Simulation summary

| crystal | system | theory | remark | net Cu loading per cycle at T = 100 °C [atoms/nm²] | net Cu loading per cycle at T = 200 °C [atoms/nm²] | net Cu loading per cycle at T = 300 °C [atoms/nm²] | net Cu loading per cycle at T = 400 °C [atoms/nm²] |
|---|---|---|---|---|---|---|---|
| thermal ALD of Cu on Cu(111) from Cu(dmap)2, then Si2H6 | doses: 10 Pa for 2 s then 100 Pa for 10 s, with 5 s purges, dmap: 1-dimethylamino-2-propoxide | a mean-field microkinetic model on RPBE//rev-vdW-DF2 (worse than guessing on published processes) | this model missed its lab check; depends on steps whose barriers are unknown; the precursor already loosens a ligand as it lands; the model has no sink for the precursor's carbon, so any that stays limits growth; no growth of Cu, with solid Cu15Si4 favoured; that may be false, as this functional puts deposition too far uphill | 0.00 | 0.00 | 0.00 | 0.00 |